1. Ca6Ni3PdRh2 (#71): r²SCAN formation energy from the elements -0.14 eV per atom
2. AgHg2InSe2S2 (#8): HSE06 formation energy from the elements -0.39 eV per atom
3. ordered Sr1.75Ca0.25As (#12): PET-OMat-S (machine-learned potential) formation energy from the elements -0.88 eV per atom
4. ordered AlP0.75As0.25 (#156): r²SCAN formation energy from the elements -0.71 eV per atom
5. Ga3P2As (#115): r²SCAN formation energy from the elements -0.50 eV per atom
6. Zr4BN3 (Pm-3m): HSE06 (remark: doubtful: it includes the strain energy of another functional's geometry) formation energy from the elements -1.60 eV per atom
7. VCo (Pm-3m): MS-B86bl formation energy from the elements -0.23 eV per atom
8. ordered CdS0.8Se0.2 (#160): HSE06 formation energy from the elements -0.78 eV per atom
9. EuMg2Ag (#63): r²SCAN formation energy from the elements -0.23 eV per atom
10. K2PI5 (#107): PBEsol formation energy from the elements -0.92 eV per atom
11. BeHgZn3S5 (R3m): SG4 formation energy from the elements -0.61 eV per atom
12. WSSe (#156): r²SCAN (remark: doubtful: it includes the strain energy of another functional's geometry) formation energy from the elements -0.76 eV per atom